MnFe3PtNi3 in #44 | MACE-MPA-0 (machine-learned potential) | lowest zone-centre optic mode frequency (negative when imaginary) 106.8 1/cm
Be2Zn3SSe4 in #119 | SevenNet-l3i5 (machine-learned potential) | lowest zone-centre optic mode frequency (negative when imaginary) 56.24 1/cm
YZr4Ru5 in #123 | MACE-MPA-0 (machine-learned potential) | lowest zone-centre optic mode frequency (negative when imaginary) 49.03 1/cm
BaAuSn in #44 | PBEsol | lowest zone-centre optic mode frequency (negative when imaginary) 43.99 1/cm
CaPtPdIn in F-43m | PBEsol | lowest zone-centre optic mode frequency (negative when imaginary) 75.15 1/cm
Ru2Ir3Zn in #123 | PET-OMAD-S (machine-learned potential) | lowest zone-centre optic mode frequency (negative when imaginary) 77.53 1/cm
Ta5W4Zn in #123 | PBEsol | lowest zone-centre optic mode frequency (negative when imaginary) 44.13 1/cm
Mg2HgZn2Se5 in #160 | PBEsol | lowest zone-centre optic mode frequency (negative when imaginary) 20.61 1/cm
TaWCr2 in Fm-3m | MACE-MPA-0 (machine-learned potential) | lowest zone-centre optic mode frequency (negative when imaginary) 144.0 1/cm
NiAu2 in #139 | MACE-MPA-0 (machine-learned potential) | lowest zone-centre optic mode frequency (negative when imaginary) 73.68 1/cm
Y6SiTe3S2 in C2/m | PET-OMat-S (machine-learned potential) | lowest zone-centre optic mode frequency (negative when imaginary) 75.43 1/cm
LaPt3Sb in I4mm | PET-OMat-S (machine-learned potential) | lowest zone-centre optic mode frequency (negative when imaginary) 64.11 1/cm
BaZnAl2 in #166 | PET-MAD-S 1.6 (machine-learned potential) | lowest zone-centre optic mode frequency (negative when imaginary) 58.50 1/cm
Al2Si2O7 in #14 | rigid-ion Morse (force field) | lowest zone-centre optic mode frequency (negative when imaginary) 133.4 1/cm
Co2Pd2Ni5 in #12 | r²SCAN | lowest zone-centre optic mode frequency (negative when imaginary) 143.6 1/cm
Rh4Co in R-3m | MACE-MPA-0 (machine-learned potential) | lowest zone-centre optic mode frequency (negative when imaginary) 81.91 1/cm
Ga5Al7 in #12 | PBEsol | lowest zone-centre optic mode frequency (negative when imaginary) 28.76 1/cm
half-Heusler HfPtPb | PET-MAD-S 1.6 (machine-learned potential) | lowest zone-centre optic mode frequency (negative when imaginary) 126.5 1/cm
CdSnBi2 in #122 | PBEsol | lowest zone-centre optic mode frequency (negative when imaginary) 11.68 1/cm
Ru3Pt2Ni in #156 | r²SCAN | lowest zone-centre optic mode frequency (negative when imaginary) 58.76 1/cm
Ba2Bi2O2Te3 in #12 | SevenNet-0 (machine-learned potential) | lowest zone-centre optic mode frequency (negative when imaginary) 31.37 1/cm
InAuAs2 in #12 | MACE-MPA-0 (machine-learned potential) | lowest zone-centre optic mode frequency (negative when imaginary) 46.25 1/cm
LaRhAsF in #129 | PBEsol | lowest zone-centre optic mode frequency (negative when imaginary) 86.93 1/cm
TaAs2 in #139 | PET-OMat-S (machine-learned potential) | lowest zone-centre optic mode frequency (negative when imaginary) 149.5 1/cm
Ti5CN4 in I4/mmm | PBEsol | lowest zone-centre optic mode frequency (negative when imaginary) 168.7 1/cm
NbRu3Co2Al4 in P4mm | r²SCAN | lowest zone-centre optic mode frequency (negative when imaginary) 77.03 1/cm
Rh2Co3 in #166 | SevenNet-l3i5 (machine-learned potential) | lowest zone-centre optic mode frequency (negative when imaginary) 67.36 1/cm
WMoPd4 in #123 | EAM (force field) | lowest zone-centre optic mode frequency (negative when imaginary) 48.01 1/cm
Ba6O5F in #12 | PBEsol | lowest zone-centre optic mode frequency (negative when imaginary) 69.38 1/cm
NbNi3 in P63/mmc | PET-OMat-S (machine-learned potential) | lowest zone-centre optic mode frequency (negative when imaginary) 123.4 1/cm
Sb2Te5 in #12 | rVV10 | lowest zone-centre optic mode frequency (negative when imaginary) 38.05 1/cm
Au2SnSb in #166 | PET-OMAD-S (machine-learned potential) | lowest zone-centre optic mode frequency (negative when imaginary) 75.61 1/cm